Simulation summary

crystal; symmetry; system; functional; result
Ga4AsP3; P-43m; (1 0 0) facet; r2SCAN meta-GGA; surface formation energy 1.16 J/m^2
TmNi3Ga2; P6/mmm; -; r2SCAN meta-GGA; atomic volume 14.4 Å³/atom
NiPt3Si4; P21/m; -; r2SCAN meta-GGA; formation energy from the elements -0.63 eV/atom
CaV3O7; Pnma; -; r²SCAN+U; compression modulus 59 GPa